First-principles data

silver hydrosulfide (No. 76) by DFT-HSE06 => calculated lowest direct bandgap 3.18 eV
Mo2 O7 Y2 (No. 227) by DFT-HSE06 => calculated lowest direct bandgap 1.41 eV, crystallographic density Dx 5.95 g/cm^3
Cu1 F9 K7 (No. 123) by DFT-r2SCAN => calculated lowest direct bandgap 0.73 eV
Ca1 Ge1 Li2 Se4 (No. 82) by HSEsol => calculated lowest direct bandgap 3.06 eV, crystallographic density Dx 3.52 g/cm^3